| formula | space group | system | theory | result |
|---|---|---|---|---|
| VWGe₂Si₂ | P4/mmm | - | PET-OMAD-S (machine-learned potential) | volume 13.7 Å^3/atom |
| CdTe | P3m1 | As_Te defect, 1 of 18 replaced | DFT (PBEsol) | energy of substitution 1.40 eV |